First-principles data

Formula, System, Theory, Remark, Bond dissociation energy at 0 K [eV]
gas-phase dissociation Fe(CO)4(NMe3) → Fe(CO)4 + NMe3, -, B2GP-PLYP-D3(BJ)//ωB97X-D3(BJ), not checked against measurements; the double hybrid and the other functionals disagree; a ground state's spin is unsure; spin-contaminated, 2.51
Cr(CO)5(PH3)(g) dissociating to Cr(CO)5(g) and PH3(g), -, B2GP-PLYP-D3(BJ)//ωB97X-D3(BJ), not checked against measurements, 1.91
gas-phase dissociation LaH(iPr)2 → LaH(iPr) + iPr, -, PBE0-D3(BJ)//ωB97X-D3(BJ), not checked against measurements, 2.41
gas-phase dissociation BMe2(acac) → BMe(acac) + CH3, acac: acetylacetonato, r2SCAN-D4//ωB97X-D3(BJ), not checked against measurements, 2.03
gas-phase dissociation CoCp(PF3) → Co(PF3) + Cp, -, PBE0-D3(BJ)//ωB97X-D3(BJ), not checked against measurements, 4.05
gas-phase dissociation AsMe2(NHtBu) → AsMe(NHtBu) + CH3, -, CCSD(T)//ωB97X-D3(BJ), not checked against measurements, 2.62
gas-phase dissociation V(NtBu)Cl3 → VCl3 + NtBu, -, ωB97M-V//ωB97X-D3(BJ), not checked against measurements; the double hybrid and the other functionals disagree, 3.45
the gas-phase dissociation Ti(OMe)3(OSiMe3) → Ti(OMe)3 + OSiMe3, -, r2SCAN-D4//ωB97X-D3(BJ), not checked against measurements, 4.88
gas-phase dissociation S(NHMe)(NEtMe) → S(NHMe) + NEtMe, -, B2GP-PLYP-D3(BJ)//ωB97X-D3(BJ), not checked against measurements, 2.04
scission of the bond to H in gaseous C2F5CH=CH2 yielding CF3CF2CHCH, "parent molecule: 3,3,4,4,4-pentafluoro-1-butene", CCSD(T)//ωB97X-D3(BJ), not checked against measurements, 4.79
gas-phase dissociation Y(NEtMe)2(OH) → Y(NEtMe)2 + OH, -, B2GP-PLYP-D3(BJ)//ωB97X-D3(BJ), not checked against measurements, 5.41
SbH(NiPr2) + H channel of gas-phase SbH2(NiPr2) dissociation, -, B2GP-PLYP-D3(BJ)//ωB97X-D3(BJ), not checked against measurements, 2.50
TeCl(NiPr2)(g) dissociating to TeCl(g) and NiPr2(g), -, PBE0-D3(BJ)//ωB97X-D3(BJ), not checked against measurements, 1.95
gas-phase dissociation Y(OH)(OEt)2 → Y(OH)(OEt) + OEt, -, ωB97M-V//ωB97X-D3(BJ), not checked against measurements; a structure keeps a stray imaginary mode, 4.74
gas-phase dissociation TaO(OH)(OtBu)2 → Ta(OH)(OtBu)2 + O, -, r2SCAN-D4//ωB97X-D3(BJ), not checked against measurements, 8.27
gas-phase dissociation Cr(CO)4(PMe3) → Cr(CO)4 + PMe3, -, B2GP-PLYP-D3(BJ)//ωB97X-D3(BJ), not checked against measurements, 2.31
gas-phase dissociation ScCp2(SiH3) → ScCp(SiH3) + Cp, -, B2GP-PLYP-D3(BJ)//ωB97X-D3(BJ), not checked against measurements, 4.73
Mo(C2H4)(CO)3(g) dissociating to Mo(CO)3(g) and C2H4(g), -, CCSD(T)//ωB97X-D3(BJ), not checked against measurements, 1.26
gas-phase dissociation Cr(CO)4(NCMe) → Cr(CO)3(NCMe) + CO, NCMe: acetonitrile, ωB97M-V//ωB97X-D3(BJ), not checked against measurements, 1.17
gas-phase dissociation InCl(NEt2) → In(NEt2) + Cl, -, CCSD(T)//ωB97X-D3(BJ), not checked against measurements, 2.31
gas-phase dissociation Si(NEtMe)(OMe)2 → Si(NEtMe)(OMe) + OCH3, -, CCSD(T)//ωB97X-D3(BJ), not checked against measurements, 2.78
the gas-phase dissociation Sb(SMe)3 → Sb(SMe)2 + SMe, -, r2SCAN-D4//ωB97X-D3(BJ), not checked against measurements, 2.34
the gas-phase dissociation RhCp(CO)(thf) → RhCp(thf) + CO, thf: tetrahydrofuran, B2GP-PLYP-D3(BJ)//ωB97X-D3(BJ), not checked against measurements, 2.54
Cr(CO)4(NH3)(g) dissociating to Cr(CO)3(NH3)(g) and CO(g), -, ωB97M-V//ωB97X-D3(BJ), not checked against measurements, 1.36
the gas-phase dissociation CoCp(SMe2) → Co(SMe2) + Cp, -, ωB97M-V//ωB97X-D3(BJ), not checked against measurements; a ground state's spin is unsure, 3.73
the gas-phase dissociation W(CO)5(thf) → W(CO)4(thf) + CO, thf: tetrahydrofuran, PBE0-D3(BJ)//ωB97X-D3(BJ), not checked against measurements, 1.75
Co(CF3)(CO)4(g) dissociating to Co(CF3)(CO)3(g) and CO(g), -, B2GP-PLYP-D3(BJ)//ωB97X-D3(BJ), not checked against measurements; a ground state's spin is unsure, 1.84
gas-phase dissociation GaCl2(hfac) → GaCl(hfac) + Cl, hfac: hexafluoroacetylacetonato, r2SCAN-D4//ωB97X-D3(BJ), not checked against measurements, 4.33
gas-phase dissociation MnCp(CO)2(NH3) → Mn(CO)2(NH3) + Cp, -, ωB97M-V//ωB97X-D3(BJ), not checked against measurements; the double hybrid and the other functionals disagree; spin-contaminated, 3.88
gas-phase dissociation CuF(hfac) → Cu(hfac) + F, hfac: hexafluoroacetylacetonato, ωB97M-V//ωB97X-D3(BJ), not checked against measurements, 3.64
gas-phase dissociation WCl5(NEt2) → WCl4(NEt2) + Cl, -, r2SCAN-D4//ωB97X-D3(BJ), not checked against measurements, 2.51
the gas-phase dissociation Hf(NMe2)3(O2CH) → Hf(NMe2)2(O2CH) + NMe2, -, B2GP-PLYP-D3(BJ)//ωB97X-D3(BJ), not checked against measurements, 4.29